| Formula | System | Method | d_min(F-Ru) at the F solute [Å] | net Bader charge of the F solute [e] | V_Voronoi of the F solute [Å3] |
|---|---|---|---|---|---|
| F at the (10-13)[1-210] symmetric tilt grain boundary in hcp Ru | most stable site, one solute atom per 0.67 nm² | r²SCAN | 2.07 | -0.70 | 14.5 |